Calculated properties

[DFT (r2SCAN)] ordered Sn0.5Si3Ge2.5C in R3m: mean density of states in a window of roughly ±0.4 eV centred on E_F = 0.056 states/eV per atom
[HSE03+SOC] NbW3Ni4Ge4 in Pm: mean density of states in a window of roughly ±0.4 eV centred on E_F = 0.326 states/eV per atom
[DFT (PBEsol)] BaY2Se3 in P-3m1, C2/m order: mean density of states in a window of roughly ±0.4 eV centred on E_F = 0.425 states/eV per atom
[vdW-DF-cx] MnNi4Ge6 in I-42m: mean density of states in a window of roughly ±0.4 eV centred on E_F = 0.498 states/eV per atom, electron spin polarization in an energy window around E_F = -14.24 %, highest spin magnetic moment among all atomic sites = 3.719 μ_B